Simulation summary

[HSE06] CsRbSn2O3 (R-3m), N substituting for O, 1 in 12: computed largest spacing between adjacent energy levels near the Fermi level = 0.849 eV, computed HOMO-LUMO energy gap ΔEHL = 0.378 eV, net magnetic moment of the simulation cell (spin only) = 1 μB, maximum local spin moment = 0.269 μB
[HSE06] As2Ga3P (C222_1, No. 20), neutral As-on-P antisite defect, 24 atoms per supercell: computed largest spacing between adjacent energy levels near the Fermi level = 1.785 eV, computed HOMO-LUMO energy gap ΔEHL = 1.785 eV
[LDA] AlGa2N4Sc (Amm2, No. 38), neutral Ga-on-Al antisite defect, 32 atoms per supercell: computed largest spacing between adjacent energy levels near the Fermi level = 2.308 eV, computed HOMO-LUMO energy gap ΔEHL = 2.308 eV
[HSE06] AsNi2O6Sc (R3, No. 146): computed largest spacing between adjacent energy levels near the Fermi level = 4.292 eV, computed HOMO-LUMO energy gap ΔEHL = 4.292 eV, maximum local spin moment = 1.709 μB
[DD-r2SCANH] Ba3Cs2Cu2S10Sb2 (P-1, No. 2), S-site P (site 1 of 5), on 1 of 20 sublattice sites (remark: doubtful): computed largest spacing between adjacent energy levels near the Fermi level = 1.678 eV
[HSE06] In2Ga2Al3Sb7 (P1): computed largest spacing between adjacent energy levels near the Fermi level = 1.107 eV, computed HOMO-LUMO energy gap ΔEHL = 1.107 eV
[HSE06] MgZrNi2Bi2 (Fdd2), Ta substituting for Zr, 1 in 4: computed largest spacing between adjacent energy levels near the Fermi level = 0.325 eV, computed HOMO-LUMO energy gap ΔEHL = 0.000 eV
[rev-vdW-DF2] Cd5Mg3Te8 (Pm, No. 6), neutral vacant Mg site (site 3 of 3), 32 atoms per supercell (remark: doubtful: the moment doesn't fit the electron count, so bands are partly filled on this k-mesh): computed largest spacing between adjacent energy levels near the Fermi level = 0.744 eV, computed HOMO-LUMO energy gap ΔEHL = 0.000 eV
[HSE06] Mg2Cd2SeTe3 (C2), P substituting for Te (site 2 of 3), 1 in 12: computed largest spacing between adjacent energy levels near the Fermi level = 1.829 eV, computed HOMO-LUMO energy gap ΔEHL = 0.000 eV
[RS-DDH] BiI6InNa2 (R3, No. 146), neutral In-on-Na antisite defect (site 1 of 2), 40 atoms per supercell: computed largest spacing between adjacent energy levels near the Fermi level = 2.512 eV, computed HOMO-LUMO energy gap ΔEHL = 2.512 eV
[TM] Ag3PSe4 (Pmn2_1, No. 31), P-site C, on 1 of 4 sublattice sites: computed largest spacing between adjacent energy levels near the Fermi level = 0.622 eV, computed HOMO-LUMO energy gap ΔEHL = 0.000 eV
[HSE06] Ga2Se2Te (I41md): computed largest spacing between adjacent energy levels near the Fermi level = 2.640 eV, computed HOMO-LUMO energy gap ΔEHL = 2.640 eV
[HSE06] K2Li2O4Rh (C2/m, No. 12), Li-site Na, 12.5% Na-doped (remark: doubtful: the cell isn't fully relaxed): computed largest spacing between adjacent energy levels near the Fermi level = 1.061 eV, computed HOMO-LUMO energy gap ΔEHL = 1.061 eV, net magnetic moment of the simulation cell (spin only) = 4 μB, maximum local spin moment = 0.627 μB
[HSE06] F6RhY (R-3, No. 148), Rh-site Mn, on 1 of 4 sublattice sites (remark: doubtful: it relaxed to a cell whose proportions differ from the given one's by over 8%): computed largest spacing between adjacent energy levels near the Fermi level = 2.926 eV, computed HOMO-LUMO energy gap ΔEHL = 2.926 eV, net magnetic moment of the simulation cell (spin only) = 4 μB, maximum local spin moment = 3.496 μB
[rev-vdW-DF2] IrYZn4 (F-43m, No. 216): computed largest spacing between adjacent energy levels near the Fermi level = 0.777 eV, computed HOMO-LUMO energy gap ΔEHL = 0.777 eV
[HISS] B1 yttrium mononitride: computed largest spacing between adjacent energy levels near the Fermi level = 1.632 eV, computed HOMO-LUMO energy gap ΔEHL = 1.632 eV [experimental value: band gap 1.5 eV]